Computed values

r2SCAN+D3(BJ) run on K2CaTa2O7 in #139 finished: formation energy = -3.0 eV/atom
SOGGA run on Mg2LuAs2 in #164 finished: formation energy = -0.8 eV/atom
DFT-r2SCAN run on Y2AuZnSi2 in P-6m2 finished: formation energy = -0.8 eV/atom
DFT-PBEsol run on MgPbF6 in #225 finished: formation energy = -2.5 eV/atom
MACE-MPA-0+D3(BJ) (machine-learned potential) run on MgCuP in F-43m finished: formation energy = -0.4 eV/atom
LAK run on ZrRh2Pd in #123 finished: formation energy = -0.7 eV/atom
DFT-r2SCAN run on LaYP2 in #123 finished: formation energy = -1.8 eV/atom
DFT-r2SCAN run on LaLuFe2O6 in #155 finished: formation energy = -2.7 eV/atom
DFT-HSE06 run on Be3ZnS2Se2 in #160 (remark: doubtful: it includes the strain energy of another functional's geometry) finished: formation energy = -1.0 eV/atom
DFT-HSE06 run on TiRu2 in #227 finished: formation energy = -0.2 eV/atom
AM05 run on MgHgZn2Se4 in #121 (remark: doubtful: it includes the strain energy of another functional's geometry) finished: formation energy = -0.7 eV/atom
DFT-HSE06 run on Fe3Ni5 in #10 finished: formation energy = -0.2 eV/atom
DFT-r2SCAN run on Hf2ZrGa3Al6 in #69 finished: formation energy = -0.5 eV/atom
MS0 run on AgNCO in #11 (remark: doubtful: it includes the strain energy of another functional's geometry) finished: formation energy = -0.2 eV/atom; vs lab value: formation enthalpy = -21.1 kcal/mol, or -0.229 eV/atom (cyanate, 298 K)
BEEF-vdW run on TiCoCu in #63 finished: formation energy = -0.2 eV/atom
rVV10 run on Ga2Te2S3 in #12 finished: formation energy = -0.4 eV/atom
DFT-PBEsol run on In4GaAl3Sb8 in #115 finished: formation energy = -0.1 eV/atom
LDA+SOC run on CsRbThPbS4 in P2/m (remark: doubtful: it includes the strain energy of another functional's geometry) finished: formation energy = -1.5 eV/atom
MS0 run on Rb4K2OTe2 in #139 finished: formation energy = -1.1 eV/atom
DFT-r2SCAN run on CaHfGeO5 in #15 finished: formation energy = -3.0 eV/atom
BEEF-vdW run on LaZr2CoIr in #63 finished: formation energy = -0.5 eV/atom
DFT-HSE06 run on AgAsSe2 in #160 finished: formation energy = -0.1 eV/atom; vs lab value: AgAsSe2 (phase not stated): formation enthalpy = -54.4 kJ/mol (298 K, EMF)
r2SCAN+rVV10 run on Na2ZnSiTe4 in #82 finished: formation energy = -0.6 eV/atom
PBEsol+D3(BJ) run on Cd3SSe2 in I-4m2 finished: formation energy = -0.5 eV/atom